DFT results

a neutral Ar atom interacting with a neutral Bi atom in vacuum (lowest electronic state found, relative to the separate atoms) was studied in scalar-relativistic LDA (remark: not checked against measurements), where its interaction energy (0.7 Å apart) equals 722.2 eV, its interaction energy (0.8 Å apart) equals 444.5 eV and its interaction energy (0.9 Å apart) equals 285.4 eV.
a neutral Cl atom interacting with a neutral Ba atom in vacuum (lowest electronic state found, relative to the separate atoms) was studied in scalar-relativistic Hartree-Fock (remark: not checked against measurements), where its interaction energy (0.6 Å apart) equals 971.2 eV, its interaction energy (0.7 Å apart) equals 591.1 eV, its interaction energy (0.8 Å apart) equals 386.7 eV, its interaction energy (0.9 Å apart) equals 264.0 eV, its interaction energy (1 Å apart) equals 183.9 eV and its interaction energy (1.1 Å apart) equals 127.9 eV.
a neutral Cs atom interacting with a neutral Pt atom in vacuum (lowest electronic state found, relative to the separate atoms) was studied in scalar-relativistic PBE0 (remark: not checked against measurements), where its interaction energy (0.4 Å apart) equals 8991.8 eV, its interaction energy (0.45 Å apart) equals 6279.1 eV, its interaction energy (0.5 Å apart) equals 4541.3 eV, its interaction energy (0.6 Å apart) equals 2533.1 eV, its interaction energy (0.7 Å apart) equals 1463.5 eV and its interaction energy (0.8 Å apart) equals 880.2 eV.
a neutral Li atom interacting with a neutral N atom in vacuum (lowest electronic state found, relative to the separate atoms) was studied in scalar-relativistic Hartree-Fock (remark: not checked against measurements), where its interaction energy (0.05 Å apart) equals 4507.0 eV, its interaction energy (0.07 Å apart) equals 2909.7 eV, its interaction energy (0.1 Å apart) equals 1777.3 eV, its interaction energy (0.125 Å apart) equals 1279.1 eV, its interaction energy (0.15 Å apart) equals 960.4 eV and its interaction energy (0.2 Å apart) equals 581.4 eV.
a neutral N atom interacting with a neutral Y atom in vacuum (lowest electronic state found, relative to the separate atoms) was studied in scalar-relativistic MP2 (remark: not checked against measurements), where its interaction energy (0.45 Å apart) equals 793.1 eV, its interaction energy (0.5 Å apart) equals 590.0 eV, its interaction energy (0.6 Å apart) equals 343.8 eV, its interaction energy (0.7 Å apart) equals 203.5 eV, its interaction energy (0.8 Å apart) equals 118.4 eV and its interaction energy (0.9 Å apart) equals 67.67 eV.
an isolated pair of neutral O and Co atoms (lowest electronic state found, relative to the separate atoms) was studied in scalar-relativistic PBE0 (remark: not checked against measurements), where its interaction energy (0.9 Å apart) equals 36.58 eV, its interaction energy (1 Å apart) equals 19.60 eV, its interaction energy (1.1 Å apart) equals 9.084 eV, its interaction energy (1.2 Å apart) equals 2.779 eV, its interaction energy (1.3 Å apart) equals -0.767 eV and its interaction energy (1.4 Å apart) equals -2.568 eV.
Within scalar-relativistic LDA, a neutral Ni atom interacting with a neutral Cd atom in vacuum (lowest electronic state found, relative to the separate atoms) (remark: not checked against measurements) is found to have an interaction energy (2.2 Å apart) of -0.856 eV and an interaction energy (2.4 Å apart) of -1.126 eV.
an isolated pair of neutral O and Na atoms (lowest electronic state found, relative to the separate atoms) was studied in scalar-relativistic r2SCAN (remark: not checked against measurements), where its interaction energy (0.7 Å apart) equals 76.08 eV, its interaction energy (0.8 Å apart) equals 46.97 eV, its interaction energy (0.9 Å apart) equals 30.78 eV, its interaction energy (1 Å apart) equals 21.06 eV, its interaction energy (1.1 Å apart) equals 14.11 eV and its interaction energy (1.2 Å apart) equals 8.305 eV.